{"formula": "[SbCl(OH)₃]⁻ in aqueous solution", "case": "seesaw, S = 0", "xc": "B3LYP-D4/C-PCM with 12 explicit outer waters", "Sb–Cl bond length (avg.) [angstrom]": 3.049, "average antimony–hydroxide bond distance [angstrom]": 2.036, "number of hydrogen bonds accepted from the solute by outer-shell water molecules": 3, "hydrogen-bond number N_HB (donor: outer waters, acceptor: solute)": 7}